First-principles data

According to TM, ordered Mg$_{1.5}$Zn$_{0.5}$Cu (Cmmm, No. 65) has a density of states within about 0.2 eV of the Fermi level of 0.306 states/eV per atom.
At the DFT-LDA level, Pb4SnS2Se3 (R-3m) (remark: doubtful: the gap is so narrow that the bands may be crossed or inverted) shows a calculated smallest direct gap of 0.027 eV.
According to GAM, the platinum tin vanadium sulfide PtSn$_{2}$V$_{2}$S$_{10}$ (P-3m1, No. 164) (remark: doubtful: the average over energy may be far from the value at the Fermi level itself, and can even change the other way) has a density of states within about 0.4 eV of the Fermi level of 0.387 states/eV per atom.
At the GW (G0W0@r2SCAN) level, La2Sn2O7 (Fd-3m) (-1.5% uniaxial strain along [110]) shows a calculated smallest direct gap of 4.699 eV. In the lab, unstrained La2Sn2O7 (pyrochlore, Fd-3m) shows a band gap of 4.3 eV.